- rhombohedral AgNa3S2 in R-3c, #167, temperature: 300: DFT-r2SCAN c-axis κ_lat at room temperature from first-principles Boltzmann transport (r²SCAN) 2.76 W m-1 K-1, relative increase in r²SCAN κ_lat at room temperature on removing phonon-isotope scattering 0.2 %
- hexagonal Ti6CSe2 in P-62m, #189: r2SCAN, from the optical spectrum ħω_p (Drude) 2.18 eV